Computed values

Q: What does DFT (r2SCAN) give for interstitial cadmium diffusion in cubic hafnium(III) nitride (space group Fm-3m)?
A: The Bader charge on Cd at the saddle point is 0.47 e, the magnetic moment of Cd at the transition state is 0 μB, the saddle-point relaxation volume is 29.5 Å3, the minimum Cd-N distance at the transition state is 1.99 Å and the minimum Cd-Hf distance at the transition state is 2.34 Å.

Q: What does DFT (r2SCAN) give for vacancy-mediated cadmium diffusion in cubic tantalum(IV) carbide (space group Fm-3m) (on the C sublattice, in a pair with one C vacancy)?
A: The Bader charge on Cd at the saddle point is -0.43 e, the magnetic moment of Cd at the transition state is 0 μB, the saddle-point relaxation volume is 20.2 Å3, the minimum Cd-C distance at the transition state is 2.12 Å and the minimum Cd-Ta distance at the transition state is 2.49 Å.